## Sr3In4Al2 [C2/m], (010) surface, 9.7 Å film
PBEsol results
density of electronic states g(E) within roughly 0.2 eV on either side of the Fermi level: 0.697 states/eV per atom

## Ti$_{2}$VC$_{3}$ [I4/mmm, #139], (100)-oriented surface, film thickness 9.0 Å
MGGAC results
electron work function: 4.09 eV

## Pt$_{2}$Te$_{3}$ [R$\bar{3}$m, #166], gallium incorporated on the platinum sublattice (next to 6 Te), dopant: Ga, 25%
MS-B86bl results
density of electronic states g(E) within roughly 0.4 eV on either side of the Fermi level: 0.434 states/eV per atom

## MgYCoCu3 [R3m]
PBEsol results
enthalpy of formation: -0.18 eV/atom

## SrMgSc2Au4 [R-3m], Ti substituting for Sc, 1 in 8
r2SCAN+SOC results
density of electronic states g(E) within roughly 0.4 eV on either side of the Fermi level: 0.553 states/eV per atom

## Sb$_{3}$AsS$_{6}$, tellurium incorporated on the sulfur sublattice (site 4 of 6) in a sheet, 1 of 18 replaced
r2SCAN results
remark: doubtful: it relaxed to a cell whose proportions differ from the given one's by over 8%
substitution energy: 0.33 eV

## AsNbO$_{4}$ [Pc, #7]
HSE06 results
unit-cell parameter a: 5.108 Å
length of lattice vector b: 5.488 Å
unit-cell parameter c: 5.686 Å

## AlB$_{2}$PAs$_{2}$ [Imm2, #44], (100)-oriented surface, film thickness 3.5 Å
HLE17 results
EA: 4.71 eV

## Mg2PtPd [Cmmm]
PBEsol results
density of electronic states g(E) within roughly 0.4 eV on either side of the Fermi level: 0.236 states/eV per atom

## RbKZn$_{2}$P$_{2}$ [P$\bar{3}$m1, #164], (11$\bar{2}$0)-oriented surface, film thickness 4.0 Å
r2SCAN+rVV10 results
EA: 1.47 eV

## MgCd$_{4}$O$_{5}$ [I4/m, #87], (001)-oriented surface, film thickness 6.9 Å
PBEsol results
E$_{surf}$: 0.70 J m-2

## Sr2Rh4AgSn3 [P-4m2], neutral Rh vacancy (site 1 of 3), 30-atom cell
HISS results
density of electronic states g(E) within roughly 0.4 eV on either side of the Fermi level: 0.362 states/eV per atom

## Tl2HgBr4 [C2/m], (001) surface, 7.7 Å film
HSEsol results
computed minimum direct energy gap: 3.425 eV

## Ga$_{2}$AlNP$_{2}$ [Cm, #8]
r2SCAN results
unit-cell parameter a: 12.31 Å
length of lattice vector b: 3.625 Å
unit-cell parameter c: 10.24 Å

## chalcopyrite ZnGeP$_{2}$, iridium incorporated on the zinc sublattice, 1 of 8 replaced
HSE06 results
computed largest E$_{g}$ near the Fermi energy: 0.545 eV
computed energy separation between the highest filled and lowest empty states: 0.000 eV
max. atomic spin moment m$_{s}$: 0.331 μB
experiment: undoped ZnGeP2 (chalcopyrite, I-42d): band gap = 2.2 eV (298 K)

## CsAgSnCl$_{6}$ [P312, #149], (11$\bar{2}$0)-oriented surface, film thickness 6.8 Å
HSE06 results
computed minimum direct energy gap: 2.897 eV

## OsSbTe [P21/c]
HSE03 results
computed E$_{gap}$: 1.25 eV

## BaMgAg [Pnma, #62], (001)-oriented surface, film thickness 4.5 Å
r2SCAN+SOC results
remark: doubtful: it includes the strain energy of another functional's geometry
E$_{surf}$: 0.49 J m-2

## FeNi$_{2}$B$_{2}$ [C2/m, #12]
MS0 results
magnetic moment per atom: 0.42 μB per atom

## Mn$_{5}$Si$_{3}$ [P6$_{3}$/mcm, #193], cobalt incorporated on the manganese sublattice (15-fold site), 1 of 20 replaced
HSE06 results
density of electronic states g(E) within roughly 0.4 eV on either side of the Fermi level: 0.310 states/eV per atom
spin polarization ratio near the Fermi energy: -37.06 %
max. atomic spin moment m$_{s}$: 3.813 μB

## Sr$_{2}$IrGa$_{2}$ [C2/m, #12], neutral gallium self-interstitial, 30-atom host supercell
HSE12s results
density of electronic states g(E) within roughly 0.4 eV on either side of the Fermi level: 0.530 states/eV per atom

## Ir$_{2}$Pt [Cmcm, #63], zinc incorporated on the platinum sublattice, 1 of 12 replaced
PBEsol results
density of electronic states g(E) within roughly 0.4 eV on either side of the Fermi level: 1.108 states/eV per atom

## Ga$_{6}$P$_{2}$AsSb$_{3}$ [P1, #1], neutral gallium vacancy defect (site 1 of 6), 24-atom simulation cell, with respect to the elemental phases
r2SCAN+SOC results
remark: doubtful: it includes the strain energy of another functional's geometry
ΔE$_{f}$: 3.06 eV

## Ga$_{2}$B$_{3}$P$_{5}$ [Imm2, #44], sulfur incorporated on the phosphorus sublattice (next to 1 B), 1 of 15 replaced
LDA results
remark: doubtful: it includes the strain energy of another functional's geometry
substitution energy: 0.07 eV

## double perovskite Ba2MgUO6
HSE06 results
computed largest E$_{g}$ near the Fermi energy: 3.981 eV
computed energy separation between the highest filled and lowest empty states: 3.981 eV

## Cu$_{2}$NiAsS$_{4}$ [I$\bar{4}$2m, #121], silver incorporated on the copper sublattice, 1 of 8 replaced
r2SCAN+rVV10 results
density of electronic states g(E) within roughly 0.4 eV on either side of the Fermi level: 0.533 states/eV per atom

## La$_{5}$Ag$_{4}$Al [P4/mmm, #123], (101)-oriented surface, film thickness 11.0 Å
HISS results
electron work function: 3.04 eV

## NbGaF$_{6}$ [P312, #149], molybdenum incorporated on the niobium sublattice, 1 of 6 replaced
PBEsol results
substitution energy: 4.03 eV

## Na$_{2}$LiRhH$_{6}$ [Fm$\bar{3}$m, #225], neutral lithium vacancy defect, 40-atom host supercell
rSCAN results
computed largest E$_{g}$ near the Fermi energy: 3.033 eV
computed energy separation between the highest filled and lowest empty states: 0.000 eV

## Ca3Mg4Y2 [P-3m1], (0001) surface, 10.2 Å film
HISS results
remark: doubtful
density of electronic states g(E) within roughly 0.2 eV on either side of the Fermi level: 0.849 states/eV per atom

## Nb$_{3}$W$_{2}$Mo [P4mm, #99]
r2SCAN results
density of electronic states g(E) within roughly 0.4 eV on either side of the Fermi level: 0.669 states/eV per atom

## BaPtGa2 [R-3m], Y substituting for Ba, 1 in 8
PBEsol results
substitution energy: 0.14 eV